DFT results

Formula; System; Theory; in-plane transverse strain [%]
ZrHf4S10; 2D sheet, +2% in-plane uniaxial strain perpendicular to the shortest lattice vector; LDA; -0.329
Ti2Hf2S4TeSe3; 2D sheet, uniaxial ε = +0.75% along the shortest lattice translation; r²SCAN; -0.167
W2SSe3; sheet, +1.6% uniaxial strain in its plane, at right angles to a shortest lattice vector; r²SCAN; -0.321
Nb2SeTe3; sheet, +0.8% uniaxial strain along a shortest lattice vector; GGA-PBEsol; -0.195
SnMo2WTe8; 2D sheet, +2.25% in-plane uniaxial strain perpendicular to the shortest lattice vector; PBE+D3(BJ); -0.574
MoSeTe; sheet, +2.4% uniaxial strain in its plane, at right angles to a shortest lattice vector; GGA-PBE; -0.492
GeBiSbTe4; 2D sheet, uniaxial ε = -1.5% along the shortest lattice translation; GGA-PBEsol; 0.432
Hf3S4Se2; 2D sheet, -1% in-plane uniaxial strain perpendicular to the shortest lattice vector; GGA-PBE; 0.193
WVS2Se2; 2D sheet, +4% in-plane uniaxial strain perpendicular to the shortest lattice vector; GGA-PBEsol; -0.810
Sb2OS2; 2D sheet, +2.4% in-plane uniaxial strain perpendicular to the shortest lattice vector; r²SCAN; -0.341
As2Se3; 2D sheet, uniaxial ε = -2.4% along the shortest lattice translation; LDA; 1.133
Hf2ZrTaSe8; sheet, +0.5% uniaxial strain in its plane, at right angles to a shortest lattice vector; GGA-PBEsol; -0.094
MgCdCl4; sheet, -2% uniaxial strain in its plane, at right angles to a shortest lattice vector; GGA-PBEsol; 0.638
Ge2SSe; 2D sheet, uniaxial ε = +4% along the shortest lattice translation; GGA-PBEsol; -2.737
Sn2ZrHfSe8; 2D sheet, uniaxial ε = +2.4% along the shortest lattice translation; GGA-PBEsol; -0.997
GeSe; 2D sheet, uniaxial ε = +2.25% along the shortest lattice translation; GGA-PBEsol; -1.620